Simulation summary

We ran r²SCAN on IrSb2 (space group Pa-3) and found that its magnetic moment is 0.0 μB/atom.